Calculated properties

the RPA on a second structure type (on r²SCAN's orbitals) predicts that SrHgS₂ (space group R3̄m, no. 166) has a relative energy ΔE of the chalcopyrite structure (RPA) of 109 meV per atom and an absolute energy difference with respect to the chalcopyrite polymorph in the random-phase approximation of 109 meV per atom.